Calculated properties

Within HSE06, Nb5Pb [Cmmm] is found to have a ΔEf of -0.01 eV/atom.
Within r2SCAN+rVV10, FeAlB2O6 [R-3] (remark: not the ground state) is found to have a ΔEf of -2.58 eV/atom.
Within LDA, SnHfSe2Te2 [P-3m1] (remark: doubtful: it includes the strain energy of another functional's geometry) is found to have a ΔEf of -0.56 eV/atom.
CuGePS [R3m] was studied in PET-OMAD-S (machine-learned potential), where its ΔEf equals -0.26 eV/atom.
Within HSE06, AlRh2Li [Fm-3m] is found to have a ΔEf of -0.84 eV/atom.
CuBTeSe [Cc] was studied in SevenNet-l3i5 (machine-learned potential), where its ΔEf equals 0.03 eV/atom.
Within LDA, Ag2CoSnS4 [I-42m] (remark: not the ground state; doubtful: it includes the strain energy of another functional's geometry) is found to have a ΔEf of -0.21 eV/atom.
Within rVV10, MnSe2 [P63/mmc] (remark: not the ground state; doubtful: it relaxed to a cell whose proportions differ from the given one's by over 8%) is found to have a ΔEf of -0.29 eV/atom. When MnSe2 (Pa-3) is measured, the formation enthalpy is -0.6236 eV/atom (single crystal, 298.15 K, recalculated from 630-760 K with estimated heat capacity, emf).